Calculated properties

Task: estimate the LDA result for AlB3P2As2 (space group R3m, rhombohedral).
Answer: a-axis length 3.410 Å, length of lattice vector c 34.23 Å, crystallographic density D_x 3.920 g/cm³, average distance from each atom to its closest neighbor 2.026 Å and closest atom–atom distance 1.939 Å

Q: What does PBEsol give for Zn2STe (space group P3m1, trigonal)?
A: The a-axis length is 4.036 Å, the length of lattice vector c is 6.643 Å, the crystallographic density D_x is 5.146 g/cm³, the average distance from each atom to its closest neighbor is 2.400 Å and the average distance from S to its 4 nearest neighbors is 2.392 Å.